DFT results

## α-cristobalite SiO2(101) with 4.9 single silanols per nm², C atom (in C10H10O3Sc; bonded to H and 2 C; C-C 1.35 to 1.49 Å) of the adsorbed product of the step O-Sc(C5H5)2* + O3 → O-Sc(C5H5)(C5H5O3)* (earlier: ScCp3 binds at O-H and loses Cp as CpH), coverage 0.61 per nm²
r2SCAN+rVV10 results
remark: the product may have lower forms
bond length C-H: 1.08 Å
height above the adsorbate-free surface's top heavy atom: 2.9 Å